Within r²SCAN, the In atom at the [1-210]-axis symmetric tilt grain boundary on the (10-12) plane of hcp Ru (1 solute atom per 0.69 nm²) (remark: not checked against measurements) is found to have a solute segregation energy at the as-cleaved fracture surface, no redistribution to more stable sites, relative to a substitutional site in bulk Ru (negative means attraction to the surface) of -1.44 eV.

Within r²SCAN, interfacial Ta in the Ru(0001)/Ti(0001) coincidence cell (Γ = 1/1.01 atoms/nm², 16:13 interface supercell, twisted by 13.9°, Ti lattice strained 2.2% and 2.2%) (remark: not checked against measurements; an idealized interface, with no sites tried inside the Ti; the conductor would break within itself first) is found to have a free-surface segregation energy in ruthenium, solute on the Ru fracture surface, referenced to a bulk substitutional site (negative if bound) of -0.56 eV.

W at the coincidence interface of Ru(0001) with bcc Ta(110) (Γ = 1/0.76 atoms/nm², 6:5 interface supercell, twisted by 19.5°, Ta lattice strained 0.2% and -1.8%) was studied in r²SCAN (remark: not checked against measurements; an idealized interface, with no sites tried inside the Ta; the conductor would break within itself first), where its free-surface segregation energy E_seg (substitutional site in bulk Ru → Ta fracture surface, negative if bound) equals 2.09 eV.

Within r²SCAN, chlorine segregated at the Ru(0001)∥Si-terminated 3C-SiC(111) coincidence interface (1 solute per 0.76 nm², 4:3 surface unit cell match, twist angle 30°, SiC strain 1.4% and 1.4%) (remark: not checked against measurements; an idealized interface, with no sites tried inside the SiC; includes a transfer of charge that parted faces wouldn't have) is found to have an E_seg^FS, solute from a bulk substitutional site in Ru to the SiC fracture surface (negative = binding) of -7.14 eV.

Within r²SCAN, Mo at the coincidence-site-lattice interface Ru(0001)/β-Si3N4(0001) (1 solute per 1.58 nm², 25:3 surface unit cell match, twist angle 30°, Si3N4 strain 2.6% and 2.6%) (remark: not checked against measurements; an idealized interface, with no sites tried inside the Si3N4; may not be fully relaxed; includes a transfer of charge that parted faces wouldn't have) is found to have an E_seg^FS, solute from a bulk substitutional site in Ru to the Si3N4 fracture surface (negative = binding) of 1.96 eV.